Calculated properties

the intermediate in the aqueous cleavage of the Si-Si bond of Si(OH)3-SiH3 (a cluster model of silicon) by water (helped by H3PO4) (3 further explicit waters, etchant at 1 mol/L, associative path; at this point: adduct) was studied in ωB97M-V/SMD//B3LYP-D4, where its IAO charge on the leaving Si equals 0.20 e.